Computed values

DFT-r2SCAN predicts that chromium diffusing by the vacancy mechanism in IrAl (Pm-3m) (on the Al sublattice, in a pair with one Al vacancy) has a Bader charge of Cr (in the lowest state) of 1.05 e, a magnetic moment of Cr (in the lowest state) of 2.88 μB, a relaxation volume (in the lowest state) of -6.1 Å³, a shortest Cr-Ir distance (in the lowest state) of 2.59 Å and a shortest Cr-Al distance (in the lowest state) of 2.96 Å.
DFT-r2SCAN gives Cr migration by the interstitial mechanism in TiB2 (P6/mmm) a Bader charge of Cr (in the lowest state) of 0.23 e, a magnetic moment of Cr (in the lowest state) of 0 μB, a relaxation volume (in the lowest state) of 17.1 Å³, a shortest Cr-Ti distance (in the lowest state) of 1.76 Å and a shortest Cr-B distance (in the lowest state) of 1.97 Å.